O vacancy with added H near the amorphous Al2O3/amorphous InGaZnO4 interface, depth in a-InGaZnO4 = 1.5 Å, relative to interface 1
functional: HSE06
remark: one site in one model; shallow levels aren't counted; the passivant doesn't stay bonded at the defect; a nearby site is lower; a lower state of another sort isn't counted
stable charge across the gap of amorphous InGaZnO4: 3 e

O vacancy with 2 added F near the a-SiO2/a-InGaZnO4 interface (model 2), depth in a-SiO2 = 5.7 Å, relative to interface 1
functional: r2SCAN
remark: one site in one model; shallow levels aren't counted
stable charge across the gap of amorphous InGaZnO4: 0.00 e

hydrogen interstitial close to the amorphous HfO2/amorphous InGaZnO4 interface, amorphous HfO2 layer, 5.2 Å away from interface 1, bonded to 1 oxygen when the charge is +1 and to 2 hafnium when it is -1
functional: r2SCAN
remark: one site in one model; shallow levels aren't counted
stable charge across the gap of amorphous InGaZnO4: 1 e